First-principles data

r²SCAN gives interstitial C at the B20 CoSi(001)/N-terminated TiN(111) interface (lowest-energy site, one solute atom per 1.15 nm², 6:15 surface unit cell match, twist angle 0°, TiN strain 1.5% and -2.4%) (remark: an idealized interface, with no sites tried inside the TiN; r2SCAN probably overstates its magnetism; may not be fully relaxed; the host has moments that may be an artifact; the interface was relaxed in a higher electronic state) a shortest C-Co distance from the solute of 1.82 Å, a Bader charge of the C solute of -0.29 e and a Voronoi volume of the C solute of 7.5 Å³.